Calculated properties

r²SCAN predicts that cubic rocksalt (B1) AlN with calcium and titanium substituting 4.17% and 4.17% of the cations, respectively (relaxed lattice parameters and positions (zero stress), one Al$_{44}$Ca$_{2}$Ti$_{2}$N$_{48}$ SQS, no configurational averaging) (remark: the same calculation in r2SCAN+rVV10 missed its lab check) has an energy above the wurtzite phase of 329.9 meV per formula unit. RPBE//rev-vdW-DF2 predicts that CH$_{2}$CHCHC* on Ru(0001) (remark: the same calculation in rev-vdW-DF2 missed its lab check) has a formation energy referenced to gas-phase CH$_{4}$ and H$_{2}$ of 4.41 eV. PBE0-D3(BJ)//ωB97X-D3(BJ) predicts that gaseous GaMe2(NEt2) (name: (diethylamido)dimethylgallium) has a first vertical ionization energy of 7.56 eV. scalar-relativistic CCSD(T) predicts that a pair of neutral Se and La atoms in vacuum (ΔE = E$_{pair}$ − ΣE_atom, lowest electronic state identified) (remark: not checked against measurements) has an interaction energy at a separation of 1.8 Å of 6.021 eV, an interaction energy at a separation of 2 Å of -0.741 eV and an interaction energy at a separation of 2.2 Å of -3.817 eV. ωB97X-D3(BJ) predicts that gaseous Mg(CF3)Cl⁺ (doublet, cation of: chloro(trifluoromethyl)magnesium) has a distance between Mg and C of 2.743 Å, a distance between Mg and Cl of 2.112 Å and a C–Mg–Cl valence angle of 178 degrees. rev-vdW-DF2 predicts that the splitting of adsorbed CH into carbon and hydrogen adatoms on the (111) surface of iridium precovered with 7.8 CH per square nanometer (slab area 1.03 × 10⁻¹⁴ cm² per cell) has a d(C–H) at the transition state for the bond being cleaved of 1.60 Å, an imaginary frequency of the transition state (magnitude, rigid slab) of 846 cm⁻¹, a q$_{Bader}$(ads) at the TS of -0.40 e and a zero-point energy correction to the forward activation energy of -0.15 eV. GGA-PBEsol predicts that polar o-ZrO$_{2}$ with 3.12% of the cations replaced by Ba and 1.56% of the O sites left vacant as compensation ((001) film under -1% biaxial strain, one quasirandom Zr$_{31}$BaO$_{63}$ supercell, lowest of the unconstrained polarization-reversal paths found, 32 f.u. reversed) (remark: not checked against measurements) has a polarization switching barrier of 27.9 meV per formula unit. r²SCAN gives C on P's site next to S on P's site in zinc-blende InP (space group F-43m) (charge 0, Cs symmetry, local vibrational mode: the highest of 3, mainly a stretch of In-C) a ¹²C→¹³C isotope shift of the harmonic frequency for the defect's C atom of -20.4 cm⁻¹. ωB97M-V//ωB97X-D3(BJ) gives the gas-phase dissociation SiI4⁻ → SiI3 + I⁻ (remark: not checked against measurements) a dissociation energy (T = 0 K) of 1.65 eV. r2SCAN-D4//ωB97X-D3(BJ) predicts that the gas-phase dissociation HfCl4(NHMe2) → HfCl4 + HNMe2 (remark: not checked against measurements) has a bond cleavage energy at 0 K of 1.07 eV. r2SCAN+rVV10 predicts that Si+Ce co-substituted ZrO$_{2}$ with the tetragonal P42/nmc structure (cation-site fractions: 6.25% Si, 6.25% Ce) (relaxed lattice parameters and positions (zero stress), one Zr$_{28}$Si$_{2}$Ce$_{2}$O$_{64}$ SQS, no configurational averaging) (remark: the tetragonal cell is distorted, and is tetragonal only on average) has a crystal density of 5.983 g cm⁻³. r²SCAN predicts that an O atom (bonded to 3 In; 2.87 Å from the defect) at an O vacancy holding two H (charge 0; as two H on metals; the missing O was bonded to 1 In and 2 Ga; nearest metals Ga at 1.8 Å, In at 2.2 Å, Ga at 2.5 Å, Ga at 2.9 Å and Ga at 3.5 Å) in amorphous indium gallium oxide with an atomic In:Ga ratio of 3:1 (remark: not checked against measurements; a learned potential made the glass; with the core hole its sign may differ) has an O 1s XPS binding energy shift (initial-state approximation) referenced to the mean of all O sites in the defect-free film of -0.27 eV and an O 1s binding energy shift without final-state effects, relative to the same atom in the absence of the defect of 0.02 eV. HSE06//r2SCAN+rVV10 predicts that a rearranged form of amorphous Ta2O5 with OH (1.27 nm² cell) (remark: one patch of a glass that a learned potential made) has a highest occupied energy level in the top half of the slab with respect to vacuum of -7.77 eV and a lowest empty level of the top half of the slab, measured from vacuum of -2.76 eV. ωB97M-V/SMD//B3LYP-D4 predicts that the aqueous cleavage of the B-O bond of B(OH)2-OSi(OH)3 (a cluster model of borosilicate glass) by HO2⁻ (keeping its O-O bond) (explicit solvation by 3 further H2O, 1 mol dm⁻³ etchant, by an associative mechanism) (remark: this method missed its lab check; the change with temperature is unreliable) has a Gibbs free energy barrier at 80 °C (largest rise from the reactants or any preceding minimum) of 49.3 kJ mol⁻¹ and a log₁₀(k$_{TST}$/s⁻¹) per bond (80 °C, [etchant] = 1 M) of 5.6. RPBE//rev-vdW-DF2 gives the decomposition of adsorbed SiCl$_{3}$N(C(CH$_{3}$)(NCH(CH$_{3}$)$_{2}$))(CH(CH$_{3}$)$_{2}$) to adsorbed SiCl$_{2}$N(C(CH$_{3}$)(NCH(CH$_{3}$)$_{2}$))(CH(CH$_{3}$)$_{2}$) and an adsorbed chlorine atom on the silicon-terminated (111) surface of CoSi$_{2}$ a saddle-point energy with respect to the gaseous reactant of 2.43 eV. rev-vdW-DF2//r2SCAN+rVV10 gives the reaction Mo(MeCp)(CO)2(NO) → Mo(MeCp)(CO)2* + NO* (Mo(MeCp)(CO)2(NO) = dicarbonyl(methylcyclopentadienyl)(nitrosyl)molybdenum) on bare Co(0001) (0.84 nm² cell) (remark: r2SCAN+rVV10 missed its lab check on barriers; a higher saddle may lie on the way; other bonds change too) an E$_{a}$ from the adsorbed state of 0.30 eV and a transition-state level, with the zero of energy at the separated reactants of -2.78 eV. ωB97M-V//ωB97X-D3(BJ) gives gaseous WCl2Br2⁻ (anion of: dibromodichlorotungsten) a ground-state spin multiplicity (2S + 1) of 4. ωB97M-V/SMD//B3LYP-D4 predicts that the Si-O bond-breaking step in the wet etch of Si(OSiH$_{3}$)$_{2}$(CH$_{3}$)-OSiH$_{3}$ (cluster model of an organosilicate low-k dielectric) by aqueous OH⁻ with N(CH$_{3}$)$_{4}$⁺ (3 more waters included explicitly, 1 mol dm⁻³ etchant with its components already associated, proceeds associatively) (remark: this method missed its lab check) has a Gibbs free energy barrier at 25 °C (largest rise from the reactants or any preceding minimum) of 53.6 kJ mol⁻¹ and a base-10 logarithm of the per-bond Eyring rate in s⁻¹ at 25 °C and a pre-associated etchant concentration of 1 mol L⁻¹ of 3.4. GGA-PBEsol gives the Σ11 (441)/(-2-25)[1-10] asymmetric tilt grain boundary in diamond-cubic Si (remark: not checked against measurements; may not be converged) a W$_{sep}$ (work of separation) of 2.54 J m⁻². GGA-PBEsol predicts that Sb on an interfacial Si site (coherent interface, C54 TiSi$_{2}$(001) / O-terminated α-quartz SiO$_{2}$(0001)) (1 solute atom/0.59 nm², supercell matching 1:1 surface cells, rotation θ = 0.1°, ε(SiO$_{2}$) = -2.9%, -3.4%, with a < b < c) (remark: the same calculation in r2SCAN missed its lab check; an idealized interface, with no sites tried inside the SiO2; the conductor would break within itself first; the fracture surfaces are metastable; the bare oxygen-rich face may have a lower form) has a Rice-Wang strengthening energy per solute atom (positive = strengthening, negative = embrittling), solute remaining on the TiSi$_{2}$ surface of -0.82 eV. DFT-LDA predicts that polar orthorhombic (Pca21) Hf0.5Zr0.5O2 with Sc on 6.25% of the cation sites and compensating vacancies on 1.56% of the O sites ((111) film at 0% biaxial strain, one quasi-random Hf15Zr15Sc2O63 cell, single domain, axis 1 the long one and 3 along the polarization as counted from fluorite) (remark: not checked against measurements) has a piezoelectric tensor element e33 of -1.35 C m⁻², a piezoelectric tensor element e31 of -0.93 C m⁻², a piezoelectric tensor element e32 of -1.39 C m⁻², a piezoelectric tensor element e15 of -0.12 C m⁻² and a piezoelectric tensor element e24 of 0.75 C m⁻². transition-state theory on r2SCAN+rVV10 predicts that the reaction HfCp(NMe2)3 → Hf(C5H5)(NMe2)2* + NMe2* (HfCp(NMe2)3 = (cyclopentadienyl)tris(dimethylamido)hafnium) at a full inhibitor layer of butanethiol (bound by BuSH → C4H9S* + ½ H2; 6.1 per nm²), less one molecule per cell, on bare Cu(111) (1.48 nm² cell, gas at 10 Pa) (remark: not checked against measurements; a surface atom is drawn up, over an unknown barrier; from a constrained structure, not a true saddle; its electronic state is in doubt; the final products' energy is unknown; with estimated vibrations) has a log10(r$_{net}$ / s⁻¹) per site at 150 °C, competing reactions neglected of -47.2, a log10(r$_{net}$ / s⁻¹) per site at 250 °C, competing reactions neglected of -39.2 and a log10(r$_{net}$ / s⁻¹) per site at 350 °C, competing reactions neglected of -33.8. GGA-PBEsol gives interstitial H at the coincidence interface of B20 CoSi(001) with TiN(001) (area per solute 0.77 nm², supercell with 4:9 surface cells, rotation angle 0°, in-plane strains in TiN of -2.4% and -2.4%) (remark: not checked against measurements; an idealized interface, with no sites tried inside the TiN; the interface was relaxed in a higher electronic state) an E$_{seg}$,min (bulk interstitial reference in CoSi, negative = bound) of -0.65 eV. r2SCAN with HSE06 band edges predicts that Sb on Y's site in cubic Y2O3 (space group Ia-3) (on the 8a site with 6 O neighbours at a mean 2.28 Å) has a highest stable charge state of 2 e and a minimum stable charge q$_{min}$ of -2 e.